DFT results

Sr<sub>2</sub>Pd<sub>3</sub>ZnSi<sub>4</sub> (P-4m2, no. 115), arsenic on the silicon site (As<sub>Si</sub>) (site 2 of 3), x_As = 5% by DFT-r2SCAN → cell length a 4.287 Å, unit-cell parameter c 10.15 Å, avg. dopant–NN distance (4 neighbors) 2.548 Å, volume change per atom 0.569 %
KCdSbCl<sub>6</sub> (P312, no. 149) by MACE-MPA-0 (machine-learned potential) → G<sub>H</sub> 5.28 GPa, E<sub>Hill</sub> 14.00 GPa, single-crystal elastic constant C11 28.00 GPa, single-crystal elastic constant C12 15.87 GPa, single-crystal elastic constant C13 8.45 GPa, single-crystal elastic constant C33 12.89 GPa